Calculated properties

α-cristobalite SiO2(101) with 4.9 Q³ silanols/nm², C atom (in C3H8ClOSi; bonded to 2 H, C and Si) of the adsorbed product of the step O-Si(nPr)Cl2* + H2O → O-Si(nPr)Cl(OH)* + HCl (earlier: Si(nPr)Cl3 binds at O-H and loses Cl as HCl), coverage 0.61 per nm²; r2SCAN+rVV10 (remark: the product may have lower forms); shortest C–H bond length 1.09 Å; distance from C to its farthest bonded H neighbor 1.10 Å; interatomic distance between bonded C atoms 1.54 Å; bonded C–Si distance 1.84 Å; z − z(top heavy atom of the adsorbate-free surface) 2.2 Å